DFT results

Q: What does revPBE give for the (0001) surface of corundum-type Ti2O3 in R-3c (4.7 Å film)?
A: The electron work function is 3.24 eV.
In the lab, Ti2O3 (R-3c) shows a work function of 3.9 eV (single crystal, (10-12) face, UHV cleaved).

Q: What does DFT-PBE give for the (010) facet of HfMoSi in Pnma (6.9 Å thick film) (remark: doubtful: it includes the strain energy of another functional's geometry)?
A: The E_surf is 2.66 J m-2.

Task: estimate the DFT-PBE result for the (100) facet of AgAl in P2/m (3.7 Å thick film).
Answer: E_surf 0.89 J m-2

Q: What does DFT-PBE give for As substituting for S (site 3 of 3) in a sheet of ordered Hf₀.₈Zr₀.₂S₂ (doped with 5% arsenic)?
A: The electron work function is 6.14 eV.

Task: estimate the DFT (LDA) result for an ultrathin sheet of 1T-platinum diselenide in P3̄m1 (N = 3 layers) (remark: doubtful).
Answer: DOS near E_F (about ±0.2 eV) 0.180 states/eV per atom

Q: What does revPBE give for MnNiTi2O6 in R3?
A: The maximum site-projected spin moment is 4.316 μ_B.

Q: What does DFT-PBE give for the (101) surface of tetragonal InTe in I4/mcm (5.5 Å film)?
A: The ionisation energy is 4.62 eV.

Q: What does DFT-PBEsol give for the (0001) surface of hcp Cu in P63/mmc (4.2 Å film)?
A: The electron work function is 4.91 eV.
As measured, Cu (fcc, Fm-3m) has a work function of 4.6 eV.

Task: estimate the PET-OMAD-S (machine-learned potential) result for Sc₄AlInN₆ in Cm.
Answer: ΔE_f -1.53 eV per atom

Q: What does DFT (LDA) give for the (010) facet of Bi₃SbS₂Te₄ in Cm (6.3 Å thick film)?
A: The electron affinity χ is 4.55 eV.

Task: estimate the HSE06+D3(BJ)-ATM result for an ultrathin sheet of W₃TeSe₅ (remark: doubtful).
Answer: ionisation energy 5.18 eV

Q: What does DFT (r2SCAN) give for MgOsO₃ in R3̄c (remark: doubtful: it includes the strain energy of another functional's geometry)?
A: The ΔE_f is -1.64 eV per atom.